DFT results

Within RPBE//rev-vdW-DF2, the reaction Mo(CH2CHCH2)Cp(CO)2* + O* → Mo(CH2CHCH2)Cp(CO)* + CO2* on Mo(110) precovered with 9.1 O per nm² (1.75 nm² surface supercell) (remark: the barrier may be too high, as the path starts above the reactants' lowest state; a lower path, on which other bonds change too, may exist; no saddle, and the path may rise further) is found to have an energy of the proposed path's top above the separately adsorbed reactants of 1.68 eV.

Within RPBE//rev-vdW-DF2, *H2O + *F → *HF + *OH on Rh(100) (remark: a lower minimum lies just before the saddle; no saddle was found on the path; the top lies below the separated reactants or products) is found to have an energy of the proposed path's top above the separately adsorbed reactants of 0.03 eV.

Within r²SCAN+rVV10//rev-vdW-DF2, the reaction HfCp2Cl2* + H* → HfCp2Cl* + HCl* on Si-terminated HfSi(210) (axes b < c < a) (remark: the same calculation in rev-vdW-DF2 missed its lab check; freeing the products takes more than this barrier; no saddle, and the path may rise further; a reactant or product has no intact minimum) is found to have an energy of the proposed path's top above the separately adsorbed reactants of 1.72 eV.